DFT results

Q: What does PBE0-D3(BJ) on r2SCAN+rVV10 geometries give for the reaction Se-Se + H2 → Se-H + H-Se of one molecule with one Se-Se bond in amorphous phase of As<sub>2</sub>Se<sub>3</sub> (at one 2.36 Å bond picked as typical, with the attacked Se bonded to 1 Se and 1 As, and the leaving Se to 1 Se and 1 As at an angle of 97° to the bond) (remark: not checked against measurements; a learned potential made the glass)?
A: The energy of the molecule beside the bond before it reacts (relative to the free gas and the empty glass) is 0.38 eV.

Q: What does r2SCAN+rVV10 give for the reaction Si-O + H2S → Si-SH + H-O of one molecule with one Si-O bond in carbon-bridged OSG (SiCOH) with bridging CH<sub>2</sub>:O = 1:3 (model Si<sub>32</sub>C<sub>16</sub>O<sub>48</sub>H<sub>32</sub>) (at one 1.64 Å bond picked for a low transition state, with the attacked Si bonded to 3 O and 1 C, and the leaving O to 2 Si at an angle of 135° to the bond) (remark: not checked against measurements; the glass is a bond-switching model)?
A: The energy of the molecule beside the bond before it reacts (relative to the free gas and the empty glass) is -0.16 eV.

Q: What does PBE0-D3(BJ) on r2SCAN+rVV10 geometries give for the reaction Hf-O + H2 → Hf-H + H-O of one molecule with one Hf-O bond in amorphous Hf2Si2O5N2 (at one 2.17 Å bond picked as typical, with the attacked Hf bonded to 6 O and 1 N, and the leaving O to 1 Si and 2 Hf at angles of 98° and 121° to the bond) (remark: not checked against measurements; a learned potential made the glass; the search is unsure in glasses with a metal)?
A: The energy of the molecule beside the bond before it reacts (relative to the free gas and the empty glass) is 0.22 eV.

Q: What does PBE0-D3(BJ) on r2SCAN+rVV10 geometries give for the reaction Nb-O + CH3OH → Nb-OCH3 + H-O of one molecule with one Nb-O bond in amorphous phase of Nb<sub>2</sub>O<sub>5</sub> (at one 2.05 Å bond picked for a low transition state, with the attacked Nb bonded to 6 O, and the leaving O to 2 Nb at an angle of 135° to the bond) (remark: not checked against measurements; a learned potential made the glass; the search is unsure in glasses with a metal)?
A: The energy of the molecule beside the bond before it reacts (relative to the free gas and the empty glass) is -0.81 eV.

Q: What does PBE0-D3(BJ) on r2SCAN+rVV10 geometries give for the reaction P-O + H2S → P-SH + H-O of one molecule with one P-O bond in phosphosilicate glass with one P to eight Si (modelled as Si32P4O74) (at one 1.55 Å bond picked as typical, with the attacked P bonded to 4 O, and the leaving O to 1 P and 1 Si at an angle of 152° to the bond) (remark: not checked against measurements; the glass is a bond-switching model)?
A: The energy of the molecule beside the bond before it reacts (relative to the free gas and the empty glass) is -0.02 eV.

Q: What does r2SCAN on r2SCAN+rVV10 geometries give for the reaction Si-O + NH3 → Si-NH2 + H-O of one molecule with one Si-O bond in amorphous phase of TiSi<sub>2</sub>O<sub>6</sub> (at one 1.61 Å bond picked as typical, with the attacked Si bonded to 4 O, and the leaving O to 2 Si at an angle of 134° to the bond) (remark: not checked against measurements; a learned potential made the glass; other bonds change too; the search is unsure in glasses with a metal; counted from a lower form of the glass)?
A: The energy of the molecule beside the bond before it reacts (relative to the free gas and the empty glass) is -0.73 eV.

Q: What does PBE0-D3(BJ) on r2SCAN+rVV10 geometries give for the reaction P-O + HCl → P-Cl + H-O of one molecule with one P-O bond in B/P co-doped amorphous silica (3 B and 2 P per 14 Si, Si<sub>28</sub>B<sub>6</sub>P<sub>4</sub>O<sub>75</sub> supercell) (at one 1.57 Å bond picked as typical, with the attacked P bonded to 4 O, and the leaving O to 1 P and 1 Si at an angle of 123° to the bond) (remark: not checked against measurements; the glass is a bond-switching model)?
A: The energy of the molecule beside the bond before it reacts (relative to the free gas and the empty glass) is -0.48 eV.

Task: estimate the r2SCAN on r2SCAN+rVV10 geometries result for the reaction Sn-O + CH3OH → Sn-OCH3 + H-O of one molecule with one Sn-O bond in amorphous SnO2 (at one 1.93 Å bond picked for a low transition state, with the attacked Sn bonded to 5 O, and the leaving O to 2 Sn at an angle of 141° to the bond) (remark: not checked against measurements; a learned potential made the glass; other bonds change too; the search is unsure in glasses with a metal).
Answer: energy of the molecule beside the bond before it reacts (relative to the free gas and the empty glass) 1.27 eV

Task: estimate the r2SCAN on r2SCAN+rVV10 geometries result for the reaction Sr-O + NH3 → Sr-NH2 + H-O of one molecule with one Sr-O bond in amorphous phase of SrTiO<sub>3</sub> (at one 2.41 Å bond picked for a low transition state, with the attacked Sr bonded to 7 O, and the leaving O to 2 Ti and 1 Sr at angles of 106° and 159° to the bond) (remark: not checked against measurements; a learned potential made the glass; other bonds change too; the search is unsure in glasses with a metal).
Answer: energy of the molecule beside the bond before it reacts (relative to the free gas and the empty glass) -0.05 eV

Q: What does r2SCAN on r2SCAN+rVV10 geometries give for the reaction Y-O + NH3 → Y-NH2 + H-O of one molecule with one Y-O bond in amorphous phase of Y<sub>2</sub>O<sub>3</sub> (at one 2.33 Å bond picked for a low product, with the attacked Y bonded to 7 O, and the leaving O to 4 Y at angles of 103°, 132° and 139° to the bond) (remark: not checked against measurements; a learned potential made the glass; other bonds change too; the search is unsure in glasses with a metal; includes a lasting rearrangement of the glass)?
A: The energy of the molecule beside the bond before it reacts (relative to the free gas and the empty glass) is 0.48 eV.

Task: estimate the rev-vdW-DF2 on r2SCAN+rVV10 geometries result for the reaction Si-O + CH3OH → Si-OCH3 + H-O of one molecule with one Si-O bond in non-crystalline SiO<sub>2</sub> with 1 mol of OH per 6 mol of Si (simulation cell Si<sub>36</sub>O<sub>75</sub>H<sub>6</sub>) (at one 1.63 Å bond picked for a low transition state, with the attacked Si bonded to 4 O, and the leaving O to 2 Si at an angle of 136° to the bond) (remark: not checked against measurements; the glass is a bond-switching model; other bonds change too).
Answer: energy of the molecule beside the bond before it reacts (relative to the free gas and the empty glass) -0.20 eV

Q: What does rev-vdW-DF2 on r2SCAN+rVV10 geometries give for the reaction Si-Si + CH3OH → Si-OCH3 + H-Si of one molecule with one Si-Si bond in hydrogenated amorphous silicon (a-Si:H) containing 10% hydrogen (H<sub>12</sub>Si<sub>108</sub> supercell) (at one 2.43 Å bond picked for a low product, with the attacked Si bonded to 4 Si, and the leaving Si to 4 Si at angles of 62°, 91° and 119° to the bond) (remark: not checked against measurements; a learned potential made the glass; some cells of the glass have a lower form)?
A: The energy of the molecule beside the bond before it reacts (relative to the free gas and the empty glass) is 1.50 eV.

Q: What does r2SCAN on r2SCAN+rVV10 geometries give for the reaction Si-O + HCl → Si-Cl + H-O of one molecule with one Si-O bond in amorphous SiOₓ with x = 1.75 (modelled as Si40O70) (at one 1.62 Å bond picked as typical, with the attacked Si bonded to 4 O, and the leaving O to 2 Si at an angle of 127° to the bond) (remark: not checked against measurements; the glass is a bond-switching model)?
A: The energy of the molecule beside the bond before it reacts (relative to the free gas and the empty glass) is 0.04 eV.

Q: What does rev-vdW-DF2 on r2SCAN+rVV10 geometries give for the reaction Si-O + H2 → Si-H + H-O of one molecule with one Si-O bond in low-density a-SiO<sub>2</sub> (at one 1.61 Å bond picked as typical, with the attacked Si bonded to 4 O, and the leaving O to 2 Si at an angle of 125° to the bond) (remark: not checked against measurements; the glass is a bond-switching model)?
A: The energy of the molecule beside the bond before it reacts (relative to the free gas and the empty glass) is -0.03 eV.

Q: What does PBE0-D3(BJ) on r2SCAN+rVV10 geometries give for the reaction Si-CH3 + HBr → Si-Br + CH4 of one molecule with one Si-CH3 bond in carbon-doped oxide (SiCOH) with one CH3 per Si (amorphous Si<sub>22</sub>C<sub>22</sub>O<sub>33</sub>H<sub>66</sub> model) (at one 1.85 Å bond picked for a low product, with the attacked Si bonded to 2 O and 2 C, and the leaving C to 3 H and 1 Si at angles of 111°, 111° and 112° to the bond) (remark: not checked against measurements; the glass is a bond-switching model)?
A: The energy of the molecule beside the bond before it reacts (relative to the free gas and the empty glass) is -0.34 eV.

Task: estimate the PBE0-D3(BJ) on r2SCAN+rVV10 geometries result for the reaction Si-Si + CH3OH → Si-OCH3 + H-Si of one molecule with one Si-Si bond in amorphous hydrogenated silicon carbide (a-SiC:H) containing 42 at.% hydrogen (Si<sub>40</sub>C<sub>44</sub>H<sub>60</sub> model) (at one 2.47 Å bond picked as typical, with the attacked Si bonded to 3 C and 1 Si, and the leaving Si to 3 C and 1 Si at angles of 94°, 119° and 126° to the bond) (remark: not checked against measurements; the glass is a bond-switching model).
Answer: energy of the molecule beside the bond before it reacts (relative to the free gas and the empty glass) 1.82 eV